When CdSbS$_{2}$Br in C2/m is calculated with r²SCAN+SOC, the energy separation of the spin-split valence bands is 0.00 meV, the α (VB spin splitting) is 0.00 eV Å, the spin splitting Δ$_{CB}$ is 0.00 meV and the spin-splitting coefficient α$_{CB}$ is 0.00 eV Å.